Calculated properties

* Ba4OF6 (space group P42/nmc): r2SCAN meta-GGA mass per unit volume 4.76 g cm⁻³, energy above the lowest-energy combination of other phases 25 meV atom⁻¹, cohesive energy (E_coh) 5.38 eV/atom
* Zr₂Pa (space group Cmcm): r2SCAN+rVV10 calculated electronic band gap 0.0 eV
* monoclinic Cu2GeS3 (space group Cc): r2SCAN+rVV10 shear elastic modulus 37 GPa, E-modulus 97 GPa
* SrNa₂O₂ (space group P3̄m1): r2SCAN+rVV10 bulk elastic modulus 71 GPa
* orthorhombic CrSmO₃, (100) surface, on: cation: r2SCAN+U (remark: with the NH3 split) E_ad of NH₃ on a metal(loid) cation -1.71 eV
* CdAs₂ (space group I4₁22): DD-RSH-CAM with spin-orbit coupling calculated DD-RSH-CAM minimum direct gap minus fundamental gap 0.51 eV
* CuPdY (space group Pmma), (013) surface: r2SCAN meta-GGA work function Φ 3.5 eV
* Fe2Co3Ga (space group P-3m1): r2SCAN meta-GGA magnetic moment 1.7 μ_B/atom